DFT results

RhCu$_6$Pt in No. 187 by PET-OMat-S (machine-learned potential) => elastic constant C$_{44}$ 43.03 GPa, Poisson's ratio (Hill) 0.360, speed of sound (longitudinal, polycrystalline) 4.603 km/s, transverse elastic wave velocity in the polycrystal 2.150 km/s, Θ$_D$ (elastic) 308.9 K
Na$_2$LiFeH$_6$ in No. 164 by LDA => theoretical band gap 0.00 eV
TaNbSi$_3$C$_5$ in No. 156, uniaxial strain ∥ [1$\bar{1}$00]: -1% by r2SCAN => mean transverse normal strain 0.213 %
Zr$_3$Hf$_2$TiGe$_2$P in No. 40 by MACE-MPA-0 (machine-learned potential) => G$_H$ 80.33 GPa, Young's modulus (Voigt–Reuss–Hill average) 204.9 GPa, max. Γ phonon freq. (computed cell) 343.7 1/cm, energy per atom referenced to the Amm2-ordered phase with 67% unlike pairs 7.287 meV/atom, Poisson's ratio (Hill) 0.276, speed of sound (longitudinal, polycrystalline) 5.511 km/s
ordered GaAs$_{0.4}$Sb$_{0.6}$ in No. 119, uniaxial strain ∥ [110]: +2.4% by r2SCAN => energy difference ΔE with respect to the unstrained lattice 3.347 meV/atom, applied uniaxial stress (σ > 0 for tension) 1.798 GPa
LaY5As6 in C2/m by r2SCAN => lattice parameter along the a axis 7.215 Å, b-axis length 12.50 Å, lattice constant c 7.215 Å, theoretical density 5.595 g/cc, mean nearest-neighbour (NN) spacing 2.910 Å, interaxial angle β in the conventional cell 109.5 degrees
Na2Sc2As2O in I4/mmm, +2.4% uniaxial strain along [001] by SevenNet-l3i5 (machine-learned potential) => energy difference ΔE with respect to the unstrained lattice 2.391 meV/atom, applied uniaxial stress (σ > 0 for tension) 1.491 GPa
C$_5$H$_4$Br$_2$OS$_2$ in No. 15, at a pressure of 1 GPa by DSH => theoretical smallest direct gap 4.466 eV